Calculated properties

compound & system & theory & remark & ionization rate constant K$_{iz}$ for Maxwellian electrons at T$_e$ = 2 eV [m³/s] & ionization rate constant K$_{iz}$ for Maxwellian electrons at T$_e$ = 3 eV [m³/s] & ionization rate constant K$_{iz}$ for Maxwellian electrons at T$_e$ = 5 eV [m³/s] & ionization rate constant K$_{iz}$ for Maxwellian electrons at T$_e$ = 10 eV [m³/s] \\
\hline
gaseous CdBr & name: cadmium monobromide & binary-encounter-Bethe (BEB) theory on G0W0 levels//ωB97X-D3(BJ) & not checked against measurements & 5.7e-16 & 3.7e-15 & 2e-14 & 8.3e-14 \\